Li5In4 (P-3m1) (r2SCAN structure) was studied in HSE06 hybrid DFT, where its product of bulk resistivity and electron mean free path for current along a, with constant mean free path equals 24.6 ×10⁻¹⁶ Ω m², its product of bulk resistivity and electron mean free path for current along c, with constant mean free path equals 24.2 ×10⁻¹⁶ Ω m² and its resistivity scaling figure of merit ρλ (constant-λ approximation, from orientation-averaged σ) equals 24.5 ×10⁻¹⁶ Ω m².
Within PBEsol on HSE06 geometries, the vacancy–vacancy complex (v(Mg)–v(O)) in MgO (charge -1, spin 1/2, about C4v symmetry, nucleus: O with 6 Mg at 2.09 to 2.11 Å, 4.67 Å from the atom with the most spin, mean of 4 alike) is found to have a ¹⁷O Fermi contact term of -2.50 MHz, an anisotropic ¹⁷O hyperfine coupling constant b (A∥ = a + 2b) of -0.17 MHz, a ¹⁷O quadrupole coupling constant of -0.04 MHz and a spin density integrated over the atom's Voronoi cell of 0.001 electrons.
Within optB88-vdW//r2SCAN+rVV10, the reaction Mo(MeCp)(CO)2(NO) → O* + C8H7MoNO2* (Mo(MeCp)(CO)2(NO) = dicarbonyl(methylcyclopentadienyl)(nitrosyl)molybdenum) at a full inhibitor layer of (dimethylamino)trimethylsilane (bound by SiMe3(NMe2) → SiC5H14N* + ½ H2; 2.0 per nm²) on clean W(110) surface (1.48 nm² surface unit cell) (remark: not checked against measurements; the inhibitors move aside, over an unknown barrier) is found to have a ΔE, separated reactants → adsorbed products of -4.39 eV.
rutile-phase TiO2 containing 2 Al in place of Ti and 1 vacant O site per 8 formula units (lowest-energy configuration found, (110) film under +2% biaxial strain, space group Cm, ideal rutile axes with a ≤ b, single domain at 0 K and constant strain) was studied in DFT (PBEsol) (remark: the same calculation in r2SCAN+rVV10 missed its lab check; the cell is polar, so this may be a frozen ferroelectric's response; undoped rutile TiO2 comes out much too soft), where its mean zero-frequency dielectric permittivity ε(0) equals 50.2, its static out-of-plane permittivity equals 38.8, its static κ along the a axis equals 44.3, its static dielectric constant along b equals 44.3 and its static relative permittivity along the c axis equals 62.0.
an isolated pair of neutral Fe and I atoms (lowest electronic state found, relative to the separate atoms) was studied in scalar-relativistic r2SCAN (remark: not checked against measurements), where its pair potential V(r) at r = 0.3 Å equals 8572.3 eV, its pair potential V(r) at r = 0.35 Å equals 5793.4 eV, its pair potential V(r) at r = 0.4 Å equals 4058.4 eV, its pair potential V(r) at r = 0.45 Å equals 2920.7 eV, its pair potential V(r) at r = 0.5 Å equals 2097.3 eV and its pair potential V(r) at r = 0.6 Å equals 1124.7 eV.
Within transition-state theory on optB88-vdW//r2SCAN+rVV10 (no better than guessing on published processes), the initial uptake of MoCl5 after the inhibitor aniline (100 Pa; a full layer wherever it stays) on uncovered Mo(110) compared with a NH2/NH3 (3:1)-terminated AlN(0001) surface, one group per top Al atom (precursor pressure at the surface 10 Pa) (remark: r2SCAN+rVV10 missed its lab check on sticking probabilities; first steps on ideal surfaces, not a film's selectivity; the limits are for a further step that takes 1 s or no time; this approach missed its lab check on selectivity; uptake on AlN may be too low) is found to have a minimum log10 ratio of the uptake rate on Mo(110) to that on AlN at 400 °C of 1.9 and an upper limit of log10(R_Mo(110)/R_AlN) for uptake at 400 °C of 3.4.
Within r2SCAN meta-GGA, an O atom (bonded to 2 Ga and 1 Zn; 2.58 Å from the defect) at an O vacancy holding one H (charge +1; as H on metal; the missing O was bonded to 2 In and 1 Ga; nearest metals Ga at 1.6 Å, In at 2.2 Å, In at 2.6 Å, In at 3.2 Å and In at 3.6 Å) in amorphous In-Ga-Zn-O (In:Ga:Zn = 3:1:1) (remark: such values missed their lab check; a learned potential made the glass) is found to have an oxygen-17 quadrupolar coupling C_Q of -4.26 MHz and a quadrupole asymmetry parameter η of 0.85.
An In atom (bonded to 5 O; to 6 O without the defect; 2.47 Å from the defect) at an O vacancy (charge 0; the missing O was bonded to 3 In and 1 Zn; nearest metals Zn at 1.6 Å, In at 2.0 Å, In at 2.3 Å, In at 2.5 Å and Zn at 3.0 Å) in amorphous InGaZnO4 was studied in r2SCAN meta-GGA (remark: such values missed their lab check, which had only other elements; a learned potential made the glass), where its ¹¹⁵In NMR quadrupolar coupling parameter C_Q equals 189 MHz and its quadrupole asymmetry parameter η equals 0.52.
The germanium–oxygen complex (Ge(Si)–O(i)) in β-Si3N4 (P63/m) (charge state 0) was studied in r2SCAN meta-GGA, where its Si Bader charge (mean of 2 atoms, 4.0 Å from defect centre) equals 3.12 e.
the Zn–Ru pair (neutral atoms, isolated) (lowest state found, referenced to the free atoms) was studied in scalar-relativistic MP2 (remark: not checked against measurements), where its pair potential V(r) at r = 0.3 Å equals 8360.0 eV, its pair potential V(r) at r = 0.35 Å equals 5618.7 eV, its pair potential V(r) at r = 0.4 Å equals 3889.0 eV, its pair potential V(r) at r = 0.45 Å equals 2789.4 eV, its pair potential V(r) at r = 0.5 Å equals 2048.5 eV and its pair potential V(r) at r = 0.6 Å equals 1069.8 eV.
Within RPBE//r2SCAN+rVV10, the etch step (*Si)(*SiH)2SiH + HCl(g) → (*Si)(*SiH)SiHCl + *SiH2 (HCl breaking the Si-Si chain bond) on Si(110), with one H on each top Si atom (1.25 nm² cell) (remark: not checked against measurements) is found to have a pre-reaction adsorption energy (negative = favorable) of 0.04 eV and an energy of the product state with respect to the non-interacting reactants of 0.71 eV.
An ordered monolayer of the thiol C11H24OS (R-SH → RS* + H*, R = 11-hydroxyundecyl, H* on a surface anion) on pristine m-HfO2(001) was studied in BEEF-vdW on rev-vdW-DF2 geometries (remark: not checked against measurements; a small difference, which magnifies errors; at one density or more, includes a rearrangement of the surface), where its grafting energy per additional molecule between grafting densities of 2.53 and 3.79 nm⁻² (negative = favourable) equals -1.5 eV.
Mo on Pt's site in free-standing monolayer 1T-PtSe2 was studied in HSE06 hybrid DFT (remark: a hybrid suits the metal reservoir poorly; a lower bound, as the guest's own compounds aren't counted; not checked against measurements), where its formation energy at q = 0 under platinum-rich conditions with body-centered cubic molybdenum as the Mo source equals 0.81 eV and its formation energy at q = 0 under selenium-rich conditions with body-centered cubic molybdenum as the Mo source equals -0.74 eV.
Sn on S's site in wurtzite CdS (P63mc) was studied in DD-RSH-CAM, where its (0/-) thermodynamic transition level above the valence band edge equals 2.32 eV and its (0/-) thermodynamic transition level below the conduction band edge equals 0.49 eV.
Mo(111) with adsorbed N(CH3)2 was studied in rev-vdW-DF2, where its nearest-neighbour N_ads–Mo_surf distance equals 2.19 angstrom, its maximum C-H bond length within the adsorbate equals 1.12 angstrom and its adsorbate C–N bond length equals 1.47 angstrom.
Within DFT (PBEsol), cubic Cu2ScAl (Fm-3m) (remark: not checked against measurements) is found to have a λ of 0.306, a transport electron-phonon coupling constant λtr of 0.318 and a logarithmic average phonon frequency ω_log of 14.8 meV.
Within r2SCAN meta-GGA, Laves phase Mg2Cu3Si (remark: not checked against measurements) is found to have a contribution of open sheets to the total Fermi surface area of 71 %, a relative Fermi surface area of closed electron-like pockets of 21 % and a closed hole pockets, proportion of FS area of 9 %.
Within HSE06-D3(BJ)//r2SCAN+rVV10 with a CCSD(T) cluster correction, the etch step (*O)SiF3 + H2O(g) → *OH + SiF3(OH)(g) (H2O breaking the last Si-O back bond; once the site has reacted with 2 HF) on SiO2(101) (α-cristobalite, 4.9 F/nm²) (1.63 nm² supercell) (remark: r2SCAN+rVV10 missed its lab check on barriers) is found to have an activation barrier relative to the adsorbed reactants of 1.53 eV, an energy of the transition state with respect to the infinitely separated reactants of 1.03 eV and a backward activation energy Ea,b (adsorbed products as reference) of 1.35 eV.
Within rev-vdW-DF2, the reaction Ni(iPr-dad)* → Ni(CH3CH(CH2)NCHCHNCH(CH3)CH3)* + H* on Ni-terminated δ-Ni2Si(100) (axes b < a < c) (iPr-dad: 1,4-diisopropyl-1,4-diazabutadiene) (remark: this method puts whole depositions too far uphill) is found to have a ΔE of reaction with adsorbates at infinite separation of 0.69 eV.
Within r2SCAN ΔSCF on r2SCAN+rVV10 geometries, a surface N atom (bonded to 4 Ga; 2.8 Å below the surface's top heavy atom; one of 12 alike) of GaN(0001), with three Cl for every four top Ga atoms (remark: its lab check passed, but had no case like this; the slab has an unscreened polarization field) is found to have a N 1s BE (vs. E_vac, one-point calibration to experiment) of 403.45 eV and a screening component of the substrate-referenced nitrogen 1s binding-energy shift of 0.07 eV.
Within r2SCAN meta-GGA, interstitial platinum (Pt(i)) diffusion in zincblende SiC (path: the lowest for long-range travel, charge 0) (remark: not checked against measurements) is found to have a ΔP_min, lowest principal value of the transition-state elastic dipole tensor less the orientational average of the ground-state one (P > 0 for expansion) of -12.4 eV, a middle eigenvalue of ΔP = P_saddle − ⟨P_ground state⟩, with ⟨ ⟩ the average over orientations (positive for lattice expansion) of -6.2 eV and a max. principal value of the migration dipole tensor, transition state minus orientational average of the ground state (> 0 for expansion) of 21.8 eV.
Within transition-state theory on ωB97M-V//r2SCAN+rVV10, the reaction [C6H6N]* + Ru(tmm)(CO)3 → [C6H6N]Ru(tmm)(CO)2* + CO (Ru(tmm)(CO)3 = tricarbonyl(trimethylenemethane)ruthenium) at a full inhibitor layer of aniline (bound by aniline + OH* → C6H6N* + H2O; 2.3 per nm²) on hydroxylated m-ZrO2(-111) with 4.5 bridging OH/nm² (surface cell area 1.33 nm², p = 10 Pa) (remark: not checked against measurements; an unconfirmed saddle; with estimated vibrations) is found to have an Arrhenius activation energy referenced to the adsorbed state at 250 °C of 1.90 eV, a log10(k/s⁻¹) from the adsorbed state at 250 °C of -5.2, a log10 of the back-reaction rate constant in s⁻¹ at 250 °C of 8.0 and a log10 of the reaction probability per surface collision at 250 °C of -14.0.
A Zn atom (neighbours O at 1.99, 2.02, 2.03, 2.16 and 2.16 Å; nearest metal Ga at 3.02 Å) in amorphous Ga-Zn oxide (Ga:Zn = 2:1) (defect-free, quenched sample 1) was studied in r2SCAN ΔSCF (remark: not checked against measurements; a learned potential made the glass), where its Zn 2p core-level shift (CLS) from the mean Zn binding energy in the pristine film equals -0.05 eV.
Within optB88-vdW//rev-vdW-DF2, CH3N adspecies on the Al termination of Al3Ta(110) (remark: the same calculation in rev-vdW-DF2 missed its lab check) is found to have a formation energy E_f with respect to gaseous CH4, NH3 and H2 of -0.15 eV.
Within DFT (PBEsol), a single Ir adatom on Ru(0001) (remark: the same calculation in r2SCAN+rVV10 missed its lab check on metal adatoms) is found to have an E_ads (vs. isolated atom, negative = bound) of -6.874 eV.
3C-SiC (F-43m) with Al on 6.25% of the C sites (3.0×10²¹ cm⁻³) (periodic array of neutral dopants, at the undoped r2SCAN lattice, no spin-orbit coupling) was studied in TASK on r2SCAN geometries (remark: not checked against measurements; its carriers are neither clearly free nor bound), where its shift of the conduction band minimum on doping, referenced to the host atomic cores equals 0.018 eV, its Bloch character retained by the conduction band edge equals 93 %, its Al contribution to the conduction band minimum equals 4.7 % and its CBM exchange splitting ΔEex (minority − majority) equals 0.050 eV.
Within LAK + Boltzmann transport with a constant mean free path, Pt3Si (Pnma) (r2SCAN structure, axes c < a < b) (remark: the same calculation in r2SCAN missed its lab check; a component's sign depends on the scattering that is assumed) is found to have an ordinary RH (B ∥ a, B → 0, 295 K) of 5.68 ×10⁻¹⁰ m³/C, an initial slope dρ_H/dB of the ordinary Hall resistivity for B ∥ b at 295 K (negative if electron-like) of -2.62 ×10⁻¹⁰ m³/C, a low-field ordinary Hall coefficient RH at 295 K for B ∥ c of 9.02 ×10⁻¹⁰ m³/C and a direction-averaged ordinary low-field Hall coefficient RH at 295 K (negative for electrons) of 4.03 ×10⁻¹⁰ m³/C.
Within CCSD(T)//ωB97X-D3(BJ), the gas-phase dissociative ionization e⁻ + GaH3(py) → GaH2(py)⁺ + H + 2 e⁻ (py: pyridine) (remark: not checked against measurements) is found to have a 0 K thermochemical threshold energy of 8.59 eV.
the transition state of the gas-phase ligand exchange WO2Cl2 + SiH3N(CH3)2 → WO2(N(CH3)2)Cl + SiH3Cl (singlet-state reaction) was studied in ωB97X-D3(BJ), where its imaginary-mode wavenumber (magnitude) equals 78 cm-1 and its Hirshfeld fragment charge (first reactant) equals -0.10 e.
Within binary-encounter-Bethe (BEB) theory on Hartree-Fock orbitals with an ωB97M-V threshold, gaseous SiH3(NMe2) (name: (dimethylamino)silane) (remark: not checked against measurements) is found to have a maximum total electron-impact ionization cross section of 11.9 Å² and an electron energy E_max at peak ionization cross section of 72 eV.
Mo substituted at the W position in non-crystalline WN (avg. over sites) was studied in r2SCAN meta-GGA (remark: a learned potential made the glass), where its atoms-in-molecules (AIM) charge on Mo equals 1.31 e, its Bader volume of Mo equals 12.9 Å^3, its Mo magnetic moment equals 0.0 μB and its separation of the molybdenum atom from its closest neighbor equals 2.04 angstrom.
rocksalt HfN was studied in RPBE//rev-vdW-DF2 (remark: not checked against measurements), where its harmonic-phonon reaction enthalpy for formation from solid Hf and N2 gas (298 K, 1 bar) equals -1.462 eV/atom.